Calculated properties

Ni4Bi3Sb (space group P-3m1, No. 164), P-3m1 ordering, 50% unlike pairs | PBE | DOS within ~0.4 eV of EF: 0.599 states/eV per atom
W3CrO12 (space group Pmmm, No. 47) | PBE | DOS within ~0.4 eV of EF: 0.359 states/eV per atom
Ta3WC4 (space group C2/m, No. 12), C2/m ordering, 46% unlike pairs | PBE | DOS within ~0.4 eV of EF: 0.296 states/eV per atom
Bi2S (space group P-3m1, No. 164) | PBE+D3 | DOS within ~0.4 eV of EF: 0.364 states/eV per atom